Computed values

formula; space group; functional; result
Ta4Nb2Zn3C3; C2/c; DFT (r2SCAN); "mean Bader charge (Ta) 1.32 e; mean Bader charge (Nb) 1.28 e; mean Bader charge (Zn) -0.62 e; mean Bader charge (C) -2.00 e"
HfTi3In4; Pmma; DFT (r2SCAN); "mean Bader charge (Hf) 0.76 e; mean Bader charge (Ti) 0.85 e; mean Bader charge (In) -0.83 e"
C3H7CdCl2NO2; Pna21; r²SCAN+rVV10; "mean Bader charge (N) -1.13 e; mean Bader charge (H) 0.26 e; mean Bader charge (Cd) 1.28 e; mean Bader charge (C) 0.65 e; mean Bader charge (O) -1.28 e; mean Bader charge (Cl) -0.67 e"
sederholmite (nickel(II) selenide); -; DFT (r2SCAN); "mean Bader charge (Ni) 0.63 e; mean Bader charge (Se) -0.63 e"
Ca2Rh5AgSi2; P4/mbm; DFT (r2SCAN); "mean Bader charge (Ca) 1.35 e; mean Bader charge (Rh) -0.87 e; mean Bader charge (Ag) -0.16 e; mean Bader charge (Si) 0.90 e"
La2MnPd3Ge4; P-4m2; DFT (r2SCAN); "mean Bader charge (La) 1.59 e; mean Bader charge (Mn) 0.57 e; mean Bader charge (Pd) -0.82 e; mean Bader charge (Ge) -0.32 e"
Rb3K3Te2S4; P-62m; r²SCAN+rVV10; "mean Bader charge (Rb) 0.80 e; mean Bader charge (K) 0.80 e; mean Bader charge (Te) -0.78 e; mean Bader charge (S) -0.81 e"
ScMnGe; P-62m; DFT (r2SCAN); "mean Bader charge (Sc) 1.52 e; mean Bader charge (Mn) 0.17 e; mean Bader charge (Ge) -1.69 e"
PrRu2Ge2; I4/mmm; DFT (r2SCAN); "mean Bader charge (Pr) 1.64 e; mean Bader charge (Ru) -0.61 e; mean Bader charge (Ge) -0.21 e"
Ru2CrAl; P4/mmm; DFT (r2SCAN); "mean Bader charge (Ru) -1.46 e; mean Bader charge (Cr) 0.89 e; mean Bader charge (Al) 2.04 e"
LaCuGaGe2; I-4m2; DFT (r2SCAN); "mean Bader charge (La) 1.46 e; mean Bader charge (Cu) -0.10 e; mean Bader charge (Ga) 0.15 e; mean Bader charge (Ge) -0.75 e"
KNiAsCl6; P312; r²SCAN+U+rVV10; "mean Bader charge (K) 0.87 e; mean Bader charge (Ni) 1.19 e; mean Bader charge (As) 1.37 e; mean Bader charge (Cl) -0.57 e"